Simulation summary

fluorinated m-ZrO<sub>2</sub>(-111) with 18.0 F/nm², reaction Zr(OiPr)* + 3 F* → Zr vacancy + ZrF3(OiPr)(g) at a top Zr atom (originally bonded to 6 F; already out on the surface, 6.4 Å from its lattice site), restructured surface, 1.33 nm² supercell; ωB97M-V//r2SCAN+rVV10 (remark: not checked against measurements; includes a rearrangement of the surface; the surface has many rebuilt forms, and lower ones may exist; the surface is metastable, as it has a lower form); desorption energy of the volatile etch product: 2.86 eV